Relaxed structures from a DFT study of a free-standing (111) film of 5 cation layers cut from polar orthorhombic (Pca21) HfO2; polar axis c, with 4 × (O replaced by 2 F) on each face per 45 Å² cell

They can include metastable forms, forms that only their symmetry keeps from distorting, and reference structures, such as a clean host or a free molecule. Many lattices were held, and may come from another functional. Learned potentials proposed many of the starting structures, and made any amorphous part.

A film (16 F, 20 Hf and 32 O atoms), relaxed in r2SCAN+rVV10:
68
Lattice="7.1084 0 0 3.5377 6.319 0 0 0 32.4" pbc="T T F"
F 3.394 4.57 6.988
F 5.811 1.737 7.763
F 8.102 3.12 8.234
F 5.626 4.468 8.407
O 3.535 2.504 8.843
O 8.721 5.634 8.779
F 0.644 0.27 8.865
Hf 3.406 4.568 8.858
Hf 5.053 1.276 9.441
Hf 1.806 1.78 9.618
Hf 7.229 4.581 9.638
O 3.234 0.25 10.086
F 6.658 2.52 10.095
O 9.02 3.683 10.439
F 4.697 4.637 10.603
F 6.149 0.148 10.92
O 4.415 2.083 11.462
O 1.447 1.374 11.574
O 7.023 4.575 11.749
Hf 3.36 0.47 12.365
Hf 5.184 3.656 12.535
Hf 8.661 3.349 12.598
O 3.218 4.487 12.725
Hf 7.061 0.236 12.79
O 6.782 2.288 13.162
O 5.347 5.709 13.288
O 5.022 0.135 13.394
O 2.729 1.993 13.664
O 8.022 4.047 14.444
O 4.985 3.429 14.543
O 7.086 0.26 14.857
Hf 6.868 2.469 15.357
O 3.241 0.11 15.544
Hf 8.759 5.685 15.468
Hf 3.422 2.217 15.645
Hf 5.092 5.332 15.597
O 3.191 4.261 16.114
O 5.292 1.41 16.194
O 1.448 2.075 16.323
O 6.286 3.992 16.653
O 4.471 6.005 17.439
O 8.545 5.483 17.498
O 3.52 2.221 17.788
Hf 3.276 4.413 18.275
Hf 5.048 1.009 18.544
Hf 1.617 1.378 18.479
O 6.733 2.081 18.534
Hf 6.993 4.216 18.623
O 8.795 3.388 18.96
O 6.726 6.266 19.04
O 4.943 4.019 19.335
O 9.774 5.884 19.675
O 1.342 0.917 20.449
O 4.462 1.642 20.439
O 7.024 4.315 20.716
Hf 3.137 0.042 21.134
Hf 5.344 3.349 21.298
F 3.133 3.917 21.482
Hf 10.503 6.196 21.512
F 6.597 1.807 22.032
O 5.135 5.305 22.016
F 8.462 6.087 22.144
F 2.666 1.452 22.744
F 4.689 2.976 23.24
F 7.887 3.597 23.415
Hf 2.659 3.338 23.583
F 3.127 5.299 23.586
F 2.805 2.936 25.412
